We ran DFT-r2SCAN on Zr2Pd2InSb (space group No. 122) and found that its hole–LO-phonon Fröhlich coupling αh is 0.220, its polaron binding energy Ep (holes) is 5.7 meV, its polaronic hole mass is 1.1 m_e and its average LO phonon energy is 26 meV.

We ran DFT-r2SCAN on Ag2AlSbS4 (space group No. 1) and found that its hole–LO-phonon Fröhlich coupling αh is 1.44, its polaron binding energy Ep (holes) is 43 meV, its polaronic hole mass is 1.3 m_e and its average LO phonon energy is 29 meV.